Cs₂LiRhF₆ (Fm-3m), using the Rb₂LiRhF₆ cell parameters; HSE; average nearest-neighbor distance ⟨d_NN⟩: 2.193 Å; mean distance between the cesium site and the 12 closest atoms: 2.929 Å
KBa₂O₆Br (Fm-3m); GGA-PBEsol; theoretical density: 5.493 g/cm3; average nearest-neighbor distance ⟨d_NN⟩: 2.095 Å; a: 8.397 Å; mean distance between the potassium site and the 6 closest atoms: 2.402 Å
NbF₅ (P4/n), at 1.5 gigapascals; HSE06+D3; a: 6.189 Å; length of lattice vector c: 4.165 Å; theoretical density: 3.912 g/cm3; average nearest-neighbor distance ⟨d_NN⟩: 1.855 Å; minimum distance from F to its nearest neighbors: 1.850 Å; maximum first-shell bond length around fluorine: 1.883 Å [lab value: NbF5 (monoclinic, C2/m) at ambient pressure: density = 3.54 g/cm³ (calculated from X-ray cell)]
LiTiRhPb (F-43m); GGA-PBEsol; calculated E_g: 1.03 eV
CsGdSeS (P2/m); GGA-PBEsol; Hill-averaged shear modulus G_H: 23.68 GPa; VRH-averaged elastic modulus E: 59.32 GPa; largest single-site spin moment (m_max): 6.930 μ_B; ν_H: 0.253; longitudinal acoustic velocity (polycrystalline average): 3.607 km s⁻¹; transverse sound velocity v_t of the polycrystalline aggregate: 2.076 km s⁻¹
6H-SiC (P6₃mc); r²SCAN; calculated minimum direct band gap: 3.555 eV [lab value: SiC (3C, F-43m): smallest direct gap = 5.8 eV (X5v-X1c critical point transition, assigned with band calculation, reflectivity)]
ordered Cd₀.₅Hg₀.₅S₀.₂₅Se₀.₅Te₀.₂₅ (Amm2); r²SCAN; mean atomic volume: 29.9 A^3/atom
FeCoPtNi (P2/m); EAM (force field); lowest ω_opt(Γ) (< 0 if imaginary): 73.37 1/cm